CH<sub>2</sub>NH<sub>2</sub>* → CH<sub>2</sub>* + NH<sub>2</sub>* on Si-terminated Mo<sub>5</sub>Si<sub>3</sub>(110) was studied in RPBE//rev-vdW-DF2 (remark: not checked against measurements), where its Δ<sub>r</sub>E for separately adsorbed species equals -1.03 eV.
An added O atom (bonded to 2 Ga at 1.91 to 1.92 Å, 1 In at 2.10 Å and 1 Zn at 2.11 Å; 4.4 Å into the amorphous InGaZnO4 from the interface) at interstitial O (charge -2; 4.4 Å into the amorphous InGaZnO4 from the interface) in a stack of amorphous InGaZnO<sub>4</sub> capped with amorphous SiO<sub>2</sub> was studied in r2SCAN ΔSCF on HSE06 geometries (remark: atoms' shifts narrowly missed their lab check; one small model of the interface; atoms move off their sites; not converged with the cell's size), where its O 1s XPS peak shift toward higher binding energy from the average position inside the amorphous InGaZnO<sub>4</sub> before the defect is introduced equals -0.62 eV.
Within DD-r2SCAN, the Hf<sub>Al</sub>–Vac<sub>Al</sub> complex in corundum (aluminum oxide) (in its lowest form at each charge) (remark: the supercell may bias an open shell's anisotropy; not checked against measurements) is found to have a strain derivative of the formation energy in charge state 0 under tensile biaxial strain in the (001) plane of -240 meV/%, a lowest slope of formation energy vs. tensile strain among defect orientations, uniaxial stress along [100], charge 0 of -123 meV/% and a dE_f/dε for uniaxial stress ∥ [100] (ε > 0 in tension, q = 0, max. over orientations) of -26 meV/%.
The Ta<sub>Sn</sub>–Zn<sub>Sn</sub> complex in rutile stannic oxide [P4<sub>2</sub>/mnm, #136] (charge 0, spin 1/2, about Cs symmetry, nucleus: Sn with 6 O at 2.00 to 2.17 Å, 2.17 Å from the atom with the most spin) was studied in DD-PBE0 on HSE06 geometries (remark: the isotropic part lacks core polarization), where its Fermi contact term of the ¹¹⁹Sn hyperfine interaction equals 116 MHz and its anisotropic ¹¹⁹Sn hyperfine coupling constant b (A∥ = a + 2b) equals 6.18 MHz.
gaseous SbH2(NEt2) (name: (diethylamido)dihydridoantimony) was studied in ωB97M-V//ωB97X-D3(BJ) (remark: the ion is at best metastable), where its antimony 5p content of the orbital containing the added electron in the relaxed negative ion equals 59 %, its nitrogen 2p content of the orbital containing the added electron in the relaxed negative ion equals 17 %, its hydrogen 1s content of the orbital containing the added electron in the relaxed negative ion equals 13 %, its proportion of the added electron's orbital lying outside the occupied shells of the free atoms at the optimized anion geometry equals 5 % and its RMS orbital radius of the additional electron in the relaxed negative ion equals 2.2 Å.
Vacancy-mediated Y diffusion in tantalum diboride (TaB<sub>2</sub>) [P6/mmm, #191] (on Ta's site, paired with a vacancy of Ta) was studied in optB86b-vdW on r2SCAN geometries (remark: the same calculation in r2SCAN missed its lab check), where its diffusion activation energy at constant vacancy concentration equals 6.16 eV.
Within DFT (r2SCAN), an O atom (bonded to 2 In and 3 Zn; to 2 In and 2 Zn without the defect; 2.80 Å from the defect) at interstitial H (charge -1; as a hydroxyl; nearest metals In at 2.4 Å, In at 2.5 Å, Zn at 2.6 Å, Zn at 2.8 Å and In at 3.0 Å) in amorphous indium zinc oxide with an atomic In:Zn ratio of 1:3 (remark: not checked against measurements; a learned potential made the glass; it may ionize in a larger cell; metals trap two of the electrons, and in HSE06 such forms are almost never as stable as charge +1; without the cell's charged background, about 0.2 eV higher per unit of positive charge; with the core hole its sign may differ) is found to have an O 1s XPS binding energy shift (initial-state approximation) referenced to the mean of all O sites in the defect-free film of -0.23 eV and an initial-state O 1s core-level binding energy shift relative to the same atom in the defect-free structure of -0.01 eV.
Within optB88-vdW//rev-vdW-DF2, SiHCl<sub>3</sub> on N(CH<sub>3</sub>)<sub>2</sub>-covered C54 TiSi<sub>2</sub>(111) (Si-terminated, initially 3.7 N(CH<sub>3</sub>)<sub>2</sub>/nm²) (1.36 nm² cell) (remark: the same calculation in rev-vdW-DF2 missed its lab check on clean surfaces; a pose with a barely broken bond is lower; an adsorbed state may be short-lived) is found to have an adsorption energy penalty vs. the clean surface (positive = weaker binding) of -0.05 eV.
Within r2SCAN+rVV10, the reaction Ge2H5* + H* → GeH2* + GeH4(g) (elimination from an adsorbed fragment; the group's GeH3 leaves with the other site's H, and its Ge atom bonds to that site) at the two atoms of one dimer (Si-Ge2H5 and Si-H) on otherwise saturated H/Si(001)-(2×1) surface (2.36 nm² cell) (remark: its k-points omit Γ, so the gap may be too wide) is found to have a slab HOMO energy vs. vacuum before reaction of -5.37 eV and an E<sub>LUMO</sub> − E<sub>vac</sub> of the slab before reaction of -3.40 eV.
Within r2SCAN on HSE06 geometries, the Sc<sub>Si</sub> defect in 3C-silicon carbide [F-43m, #216] (3C polytype, charge 0, spin 1/2, about C3v symmetry, nucleus: Si with 4 C at 1.88 Å, 4.53 Å from the atom with the most spin, mean of 3 alike) is found to have an atomic spin population (Voronoi partitioning) of 0.008 electrons.
Within ωB97M-V/C-PCM//B3LYP-D4, the aqueous cleavage of the Ta-O bond of TaO(OH)2-OTaO(OH)2 (a cluster model of Ta2O5) by Cl⁻ (3 further explicit waters, etchant at 1 mol/L, a path on which the metal first binds the new group) (remark: this method missed its lab check; includes the metal's uptake of water; the metal may hold too few waters; forms with a further bridge, which can be much lower, were left out) is found to have a Gibbs free energy of the product complex relative to the separated reactants at 25 °C of -81.6 kJ mol⁻¹.
Within r2SCAN on HSE06 geometries, the Si<sub>In</sub>–Vac<sub>In</sub> complex in zinc-blende indium(III) phosphide [F-43m, #216] (charge -1, spin 1/2, about C1 symmetry, nucleus: P with 3 In at 2.51 to 2.53 Å, 3.95 Å from the atom with the most spin) is found to have an atomic spin population (Voronoi partitioning) of 0.035 electrons.